Simulation summary

| Formula | System | Method | Remark | Result |
|---|---|---|---|---|
| gaseous Se(NMe2)2 | name: bis(dimethylamido)selenium | B2GP-PLYP-D3(BJ)//ωB97X-D3(BJ) | not checked against measurements | VIE 7.93 eV; adiabatic ionization potential 7.19 eV |
| gaseous GeMe2(OH)2 | name: dihydroxydimethylgermane | ωB97M-V//ωB97X-D3(BJ) | not checked against measurements | VIE 10.47 eV; adiabatic ionization potential 9.56 eV |
| gaseous Mo(OMe) | name: methoxomolybdenum | ωB97M-V//ωB97X-D3(BJ) | not checked against measurements | VIE 7.23 eV; adiabatic ionization potential 7.11 eV; vertical electron affinity (VEA) 0.68 eV; electron affinity (adiabatic) 0.74 eV; VDE of the anion 0.75 eV |
| gaseous IrO2Br | name: bromodioxoiridium | B2GP-PLYP-D3(BJ)//ωB97X-D3(BJ) | not checked against measurements | VIE 10.08 eV; adiabatic ionization potential 10.06 eV; vertical electron affinity (VEA) 1.78 eV; electron affinity (adiabatic) 2.34 eV; VDE of the anion 3.31 eV |
| gaseous InCl2(SMe) | name: dichloro(methanethiolato)indium | B2GP-PLYP-D3(BJ)//ωB97X-D3(BJ) | not checked against measurements | VIE 9.66 eV; adiabatic ionization potential 9.17 eV; vertical electron affinity (VEA) 0.72 eV; electron affinity (adiabatic) 1.96 eV; VDE of the anion 3.13 eV |
| gaseous RuH2F2 | name: difluorodihydridoruthenium | PBE0-D3(BJ)//ωB97X-D3(BJ) | not checked against measurements | VIE 10.77 eV; adiabatic ionization potential with rearrangement of the cation 9.06 eV; vertical electron affinity (VEA) 1.38 eV; electron affinity (adiabatic) 1.86 eV; VDE of the anion 2.38 eV |
| gaseous Fe(C4H6) | name: (butadiene)iron | CCSD(T)//ωB97X-D3(BJ) | not checked against measurements | VIE 6.95 eV; adiabatic ionization potential 6.56 eV; vertical electron affinity (VEA) 0.46 eV |
| gaseous CoOBr | name: bromooxocobalt | r2SCAN-D4//ωB97X-D3(BJ) | not checked against measurements; the double hybrid and the other functionals disagree | VIE 10.36 eV |
| gaseous Mo(C4H6)(CO)4 | name: (butadiene)tetracarbonylmolybdenum | PBE0-D3(BJ)//ωB97X-D3(BJ) | not checked against measurements | VIE 7.70 eV; adiabatic ionization potential 7.48 eV; vertical electron affinity (VEA) 0.59 eV; EA_ad (rearranged anion structure) 1.05 eV; vertical detachment energy of the isomerized anion 1.99 eV |
| gaseous TiCl3(NMe2) | name: trichloro(dimethylamido)titanium | B2GP-PLYP-D3(BJ)//ωB97X-D3(BJ) | not checked against measurements | VIE 9.44 eV; adiabatic ionization potential 8.77 eV; vertical electron affinity (VEA) 1.31 eV; electron affinity (adiabatic) 1.87 eV; VDE of the anion 2.21 eV |
| gaseous AlH(OMe)2 | name: hydridodimethoxoaluminium | r2SCAN-D4//ωB97X-D3(BJ) | not checked against measurements | VIE 9.56 eV; adiabatic ionization potential 9.40 eV |
| gaseous MgHEt | name: ethylhydridomagnesium | B2GP-PLYP-D3(BJ)//ωB97X-D3(BJ) | not checked against measurements | VIE 8.56 eV; adiabatic ionization potential 7.94 eV |